Calculated properties

MS-B86bl predicts that Fe2PtPd3Ir2 (space group Pmmm) has a net magnetic moment μ of 1.1 μB/atom.
HSE06 hybrid DFT gives GaFeMo (space group Imm2, #44) (UUD spin structure) (remark: doubtful: it relaxed to a cell whose proportions differ from the given one's by over 8%) a net magnetic moment μ of 0.2 μB/atom.